Calculated properties

Calculations on RhCoRu2Ni2 in Cm (at 4 GPa) with r²SCAN (remark: doubtful) yield an atomic volume of 12.1 Å^3/atom.
With PBEsol+SOC, we obtain for Mn4Co3Pd in P4/mmm a density of states within about 0.2 eV of the Fermi energy of 0.782 states/eV per atom, a largest local magnetic moment (spin contribution) of 3.379 μ_B and a maximum on-site orbital magnetic moment (absolute value) of 0.044 μ_B.